At the r²SCAN+SOC level, A15 V$_3$Al shows a magnetic anisotropy energy density of -0.10 MJ/m³ and a magnetic anisotropy energy (MAE) of -0.012 meV per magnetic atom.